{"formula": "monoclinic hafnium dioxide", "sg": "P2_1/c, no. 14", "case": "Cr(Hf), charge 0, spin 1, about C1 symmetry, nucleus: O with 1 Cr at 1.80 Å and 2 Hf at 2.14 to 2.18 Å, 1.8 Å from the atom with the most spin", "xc": "HSE06", "site-projected net spin of p character (PAW sphere) [electrons]": -0.044}
{"formula": "alpha-quartz SiO2", "sg": "P3221", "case": "P on Si's site next to interstitial H, charge -1, spin 1/2, about C1 symmetry, nucleus: O with 2 Si at 1.61 Å, 3.78 Å from the atom with the most spin", "xc": "HSE06", "remark": "this charge is never the stable one", "site-projected net spin of p character (PAW sphere) [electrons]": 0.002}
{"formula": "β-trisilicon tetranitride", "case": "N(Si), charge -2, spin 1/2, about C1 symmetry, nucleus: N with 2 N at 1.42 to 1.43 Å, part of the defect and with the most spin", "xc": "HSE06", "site-projected net spin of p character (PAW sphere) [electrons]": 0.479}
{"formula": "indium gallium zinc oxide", "sg": "P2/m, no. 10", "case": "Vac(O)-Li(Zn), Ga and Zn ordered in rows, charge 0, spin 1/2, on the O site with 3 In and 1 Zn at a mean 2.12 Å, about Cs symmetry, nucleus: O with 1 Ga at 1.98 Å and 3 In at 2.19 to 2.23 Å, 2.19 Å from the atom with the most spin, mean of 2 alike", "xc": "HSE06", "remark": "this charge is never the stable one", "site-projected net spin of p character (PAW sphere) [electrons]": 0.045}